First-principles data

| crystal | symmetry | case | theory | remark | result |
|---|---|---|---|---|---|
| a-Ta2O5 (4.7 OH/nm²) | - | reaction O-H* + Ru(tmm)(CO)3 → O-Ru(CO)3(tmm·H)* (Ru(tmm)(CO)3 = tricarbonyl(trimethylenemethane)ruthenium) at a full inhibitor layer of acetic acid (bound by AcOH + OH* → C2H3O2* + H2O; 3.9 per nm²), less one molecule per cell,, 1.27 nm² periodic slab model | rev-vdW-DF2//r²SCAN+rVV10 | not checked against measurements; one patch of a glass that a learned potential made; the slab has a lower form | apparent barrier (transition state vs. separated reactants) 0.10 eV; surface reaction barrier starting from the adsorbed state 1.10 eV; inhibitor-induced shift in transition-state energy (inhibited minus uninhibited surface, each at its best site) -0.23 eV; energy of the adsorbed products relative to the separated reactants -0.55 eV |
| Si3N4 on polar GaN surfaces | - | Si atom (bonded to 3 N at 1.74 to 1.79 Å and 1 Si at 2.29 Å; 1.5 Å from the defect's centre; 3.4 Å into the amorphous Si3N4 from the interface at the Ga face (0001) of GaN) at an N vacancy (charge +1; 3.7 Å into the amorphous Si3N4 from the interface at the Ga face (0001) of GaN) in a stack | HSE06 ΔSCF | atoms' shifts narrowly missed their lab check; one small model of the interface; includes a wider rearrangement of the stack; the frozen core made Si's shifts 12% too large in test molecules | E_B(Si 2p, with defect) − E_B(Si 2p, same atom without defect) -0.32 eV |
| beta-Si3N4 | - | Si-site P (P_Si), charge state +1 | r2SCAN meta-GGA | - | distance between P and its 4 nearest N neighbours 1.66 Å; P–N stretching force constant for the 4 nearest N neighbors 17.5 eV/Å² |
| amorphous WO3 with 4.1 OH per nm² (a model of tungsten's native oxide) | - | reaction MoCl5 → MoCl4* + Cl* at a full inhibitor layer of bis(dimethylamino)dimethylsilane (bound by SiMe2(NMe2)2 + 2 H* → SiC4H13N* + C2H7N; 2.0 per nm²), 1.46 nm² cell | r²SCAN+rVV10 | not checked against measurements; from a constrained structure, not a true saddle; one patch of a glass that a learned potential made; other bonds change too; the reference layer relaxed to a lower form | apparent barrier (transition state vs. separated reactants) -0.38 eV; inhibitor-induced shift in transition-state energy (inhibited minus uninhibited surface, each at its best site) 0.36 eV |
| PH3(ads) → PH2(ads) + H(ads) on Si-terminated CoSi2(111) | - | - | rev-vdW-DF2 | this method missed its lab check | activation barrier relative to the adsorbed reactant 0.90 eV; apparent activation barrier, referenced to the gas-phase reactant -0.36 eV |
| clean Cu(111) surface | - | reaction [C6H5S]* + Ru(EtCp)2 → EtCp* + [C6H5S]Ru(EtCp) (Ru(EtCp)2 = bis(ethylcyclopentadienyl)ruthenium) at a full inhibitor layer of benzenethiol (bound by PhSH → C6H5S* + ½ H2; 5.4 per nm²), less one molecule per cell,, surface cell area 1.48 nm², p = 10 Pa | transition-state theory on optB88-vdW//r²SCAN+rVV10 | not checked against measurements; a higher saddle may lie on the way; an inhibitor lifts off the surface, over an unknown barrier; from a constrained structure, not a true saddle; with estimated vibrations | log10 of the rate constant from the adsorbed state in s⁻¹ at 250 °C -15.6 |
| θ-TaN | P-6m2 | r2SCAN structure | LAK + Boltzmann transport with a constant relaxation time | the same calculation in r2SCAN missed its lab check on Hall coefficients for a constant mean free path; its Fermi surface is small, so slight doping could change this greatly | normal Hall coefficient at 295 K (low field along a, negative for n-type conduction) 585 ×10⁻¹⁰ m³/C; 295 K low-field ordinary Hall coefficient (B along c, electrons negative, holes positive) 479 ×10⁻¹⁰ m³/C; ordinary R_H at 295 K (low-field limit, directional average, negative if electron-like) 550 ×10⁻¹⁰ m³/C |
| alpha-quartz SiO2 | - | interstitial K (K_i) | r2SCAN meta-GGA | this charge state isn't settled | d_NN(K–O) at q = 0 2.41 Å |
| gas-phase reaction Al(CH3)2Br → Al(CH2)Br + CH4 | - | - | r²SCAN+rVV10//PBE0-D3(BJ) | not checked against measurements | ΔH_rxn at 298 K 287.2 kJ/mol |
| gaseous ZnEt2(NHMe2) | - | name: (dimethylamine)diethylzinc | B2GP-PLYP-D3(BJ)//ωB97X-D3(BJ) | not checked against measurements; the ion is at best metastable; a dipole-bound anion wouldn't show in this basis | adiabatic EA with the anion optimized to a complex of weakly interacting fragments -0.72 eV |
| a-Ga-Zn-O (cation ratio Ga:Zn = 2:1) | - | Ga atom (bonded to 4 O; 3.78 Å from the defect) (the higher in coupling of 2 such) at an O vacancy (charge 0; the missing O was bonded to 3 Ga; nearest metals Ga at 1.4 Å, Ga at 1.6 Å, Ga at 2.3 Å, Zn at 3.2 Å and Ga at 3.3 Å) | LAK on r²SCAN geometries | such values missed their lab check; a learned potential made the glass | C_Q(⁷¹Ga) 21.2 MHz |
| a-Al2O3 (7.2 OH/nm²) | - | surface O atom (bonded to H and 2 Al; donating an H bond to O; 2.5 Å below the adsorbate-free surface's top heavy atom) beside intact adsorbed GaCl3, coverage = 0.90/nm2 | PBEsol ΔSCF on r²SCAN+rVV10 geometries | its lab check passed, but had no case like this; one small patch, and a learned potential made the glass; the surface is metastable, as it has a lower form; a bond of the surface opens | O 1s binding energy (referenced to the vacuum level of the adsorbate-free surface, calibrated to one measured line) 537.88 eV; E_B(O 1s) − E_B(substrate O 1s) 1.84 eV |
| gas-phase ion-pair formation e⁻ + Mo(iPr)F5 → MoF5⁻ + iPr⁺ + e⁻ | - | - | ωB97M-V//ωB97X-D3(BJ) | not checked against measurements; far from the other functionals | thermochemical onset at 0 K 4.87 eV |
| [Ce(SO4)(H2O)7]+ in water | - | dodecahedral, doublet, ligand bound by 1 sulfuryl O; ligand, in any protonation state: sulfate | B3LYP-D4/C-PCM with no outer waters | - | highest harmonic vibrational frequency 3840 cm^-1 |
| amorphous Ga2O3 | - | Ga atom (neighbours O at 1.81, 1.90, 1.92 and 2.03 Å; nearest metal Ga at 2.84 Å; 2.18 Å from the defect) at an O vacancy holding one H (charge 0; as H on metal; the missing O was bonded to 2 Ga; nearest metals Ga at 1.2 Å, Ga at 2.2 Å, Ga at 3.2 Å, Ga at 3.5 Å and Ga at 3.5 Å) | HSE06 on r²SCAN geometries | not checked against measurements; a learned potential made the glass; this method's Ga and In couplings were 30 to 70% too small in two measured radicals; the isotropic part lacks core polarization; this form is never the stable one in HSE06 | isotropic ⁶⁹Ga hyperfine interaction A_iso 191 MHz; ⁶⁹Ga hyperfine tensor eigenvalue closest to zero 176 MHz; ⁶⁹Ga hyperfine coupling A_yy (intermediate-magnitude principal value) 179 MHz; largest-magnitude principal component of the gallium-69 hyperfine interaction 218 MHz |
| (110) face of germanium capped with hydrogen atoms | - | reaction H* + H* → H2(g) (recombinative desorption) at two bonded surface atoms (Ge-H and Ge-H), 1.36 nm² simulation cell | transition-state theory on r²SCAN+rVV10 | this method missed its lab check on barriers | log10(k/s⁻¹) at 300 °C -7.2; log10(k/s⁻¹) at 400 °C -4.0; log10(k/s⁻¹) at 500 °C -1.7 |